DFT results

Calculations on the reaction CoCp(CO)2 → Co(C5H5)(CO)* + CO* (CoCp(CO)2 = dicarbonyl(cyclopentadienyl)cobalt) at a full inhibitor layer of acetylacetone (enol) (bound by Hacac → C5H7O2* + ½ H2; 2.5 per nm²), less one molecule per cell, on bare Ru(0001) (1.57 nm² cell, gas at 10 Pa) with transition-state theory on optB88-vdW//r²SCAN+rVV10 (remark: not checked against measurements; from a constrained structure, not a true saddle; its electronic state is in doubt; with estimated vibrations) yield a log10 of the site-normalized net reaction rate in s⁻¹ at 150 °C, with competing channels neglected of 4.3, a log10 of the site-normalized net reaction rate in s⁻¹ at 250 °C, with competing channels neglected of 4.2 and a log10 of the site-normalized net reaction rate in s⁻¹ at 350 °C, with competing channels neglected of 4.1.